DFT results

| formula | space group | method | average distance from Cl to its 3 nearest neighbors [angstrom] |
|---|---|---|---|
| monoclinic Ca2O2Cl3 | C2/m | r²SCAN | 2.798 |
| Cu2HgBr2ClI | P1 | HSE | 2.441 |
| orthorhombic Ba4SbI4Cl | Immm | r²SCAN | 3.315 |